alpha-PbO2-type SnO2 in Pbcn, Mo substituting for Sn, 1 in 8 | revPBE0 | calculated HOMO-LUMO energy gap ΔEHL: 2.044 eV | M_tot per cell: 2 μ_B | maximum local spin moment: 1.270 μ_B
VZn7 in Fm-3m, Ga replacing Zn (next to 12 Zn), on 1 of 28 sublattice sites | DFT (PBEsol) (remark: doubtful) | substitution energy: 0.15 eV
(110) VIrAl2 surface in Fm-3m, thickness t = 4.3 Å | PBEsol+DMFT | calculated Eg: 0.00 eV
Ca2Hf3O8 in C2/m, (100) surface, 15.7 Å film | hybrid DFT (HSE06) | electron affinity χ: 0.62 eV
Zr2AuAg in P4/mmm, neutral Zr vacancy, 32-atom cell | MS1 | average DOS within approximately ±0.4 eV of the Fermi level: 1.003 states/eV per atom
V2MoFe in Fm-3m | DFT (r2SCAN) | lattice parameter a: 5.902 Å | density: 8.196 g/cm³ | average distance from each atom to its closest neighbor: 2.556 Å | minimum nearest-neighbour distance: 2.556 Å
NbWMo2C2 in P21 | DFT (r2SCAN) | lattice parameter a: 5.244 Å | unit-cell edge length b: 4.784 Å | c lattice constant: 6.106 Å | density: 10.68 g/cm³ | average distance from each atom to its closest neighbor: 2.105 Å | conventional unit cell angle β: 90.15 °
Nb8Mo, thin (110)-oriented layer, ~14 Å thick | DFT (PBEsol) | lattice parameter a: 3.247 Å | unit-cell edge length b: 13.82 Å | average distance from each atom to its closest neighbor: 2.761 Å | vertical distance between the top and bottom atoms: 11.37 Å
Pd2Al in Pnma, Au replacing Al, on 1 of 8 sublattice sites | DFT-LDA (remark: doubtful: it includes the strain energy of another functional's geometry) | substitution energy: 2.49 eV
(10-10) La3Ir2PtSn3 surface in P-62m, thickness t = 19.4 Å | v2-sregTM | average DOS within approximately ±0.2 eV of the Fermi level: 0.547 states/eV per atom
Bi5SbS2Te7 in Cm | MACE-MPA-0+D3(BJ) (machine-learned potential) (remark: without LO-TO splitting) | maximum zone-center phonon frequency (no LO-TO splitting): 219 cm-1
(100) BaPtNiAl5 surface in Imm2, thickness t = 8.2 Å | DFT (PBEsol) | work function Φ: 3.89 eV